compound	symmetry	theory	result
Ba1 Se4 Si1 Sr1	P21/m	r²SCAN+rVV10	electron mass (at 10° from c) 0.39 m_e; electron mass (along b) 0.47 m_e; electron mass (at 10° from the normal to the bc plane) 1.8 m_e
C10H16N8O3	I41	r²SCAN+rVV10	electron mass (in the ab plane) 23 m_e; electron mass (along c) 21 m_e
Ca1 Ge1 Te2	P4/mmm	r²SCAN+rVV10	electron mass (in the ab plane) 0.092 m_e; electron mass (along c) 0.32 m_e
RbNbV2O8	Pnma	DFT (r2SCAN)	electron mass (along b) 1.3 m_e; electron mass (along c) 3.2 m_e; electron mass (along a) 17 m_e
Br6 Cd1 La1 Na1	P-31c	r²SCAN+rVV10	electron mass (in the ab plane) 0.74 m_e; electron mass (along c) 1.6 m_e
Ag1 F6 Pb1 Y1	P-31c	DFT (r2SCAN)	electron mass (in the ab plane) 0.75 m_e; electron mass (along c) 1.1 m_e
Pt1 S4 V1	P1	r²SCAN+rVV10	electron mass (at 6° from a) 0.47 m_e; electron mass (at 8° from b) 6.5 m_e; electron mass (at 8° from the normal to the ab plane) 13 m_e
Na2Cu(CO3)2·3H2O	P21/c	r²SCAN+rVV10	electron mass (along b) 11 m_e; electron mass (at 5° from a) 20 m_e